Computed values

clean anatase TiO₂(101), Ga atom (bonded to 3 C, and to O of the surface) of intact adsorbed GaMe3, surface coverage 0.86 nm⁻² by HSE06 ΔSCF on r2SCAN+rVV10 geometries (remark: not checked against measurements) -> Ga 2p3/2 core-level shift with respect to Ga bound to 3 C in gaseous Ga(CH3)3 -1.78 eV
adsorbate-free β-Ga₂O₃(010), surface Ga atom (bonded to 5 O; 1.8 Å below the adsorbate-free surface's top heavy atom) beside reacted SiH2I2 (split into SiH2 (on O) and 2 × I (on Ga)), surface coverage 0.73 nm⁻² by r2SCAN ΔSCF on r2SCAN+rVV10 geometries (remark: its lab check passed, but had no case like this; the surface is metastable, as it has a lower form; other products may be lower) -> Ga 2p3/2 chemical shift referenced to the substrate's own Ga 2p3/2 line 0.72 eV, Ga 2p3/2 BE shift from the substrate line (initial-state part only) 0.76 eV, screening component of the substrate-referenced gallium 2p3/2 binding-energy shift -0.04 eV